DFT results

r2SCAN+rVV10 predicts that a gain peak (mostly the C-H stretch of CH bonded to two C and Ir) in the infrared difference spectrum (after less before, reacting groups only, field normal to the surface, 20 cm-1 line width) of the step O-H* + Ir(EtCp)(cod) → O-Ir(cod)* + EtCpH (cod = 1,5-cyclooctadiene) on α-cristobalite SiO2(101) with 4.9 single silanols per nm² (1.6 nm² cell) (remark: not checked against measurements; the product may have lower forms) has an infrared intensity per cell of a single line as high as the gain peak of 16 km/mol.

r2SCAN+rVV10 predicts that a gain peak (mostly the scissor of NH2 bonded to Ge) in the infrared difference spectrum (after less before, reacting groups only, field normal to the surface, 20 cm-1 line width) of the step NH3(g) → NH2* + H* (at the two atoms of one dimer (bare Ge and bare Ge)) on otherwise H-terminated Si(001)-2×1 (2.4 nm² surface cell) (remark: not checked against measurements; the product may have lower forms) has an infrared intensity per cell of a single line as high as the gain peak of 2.4 km/mol.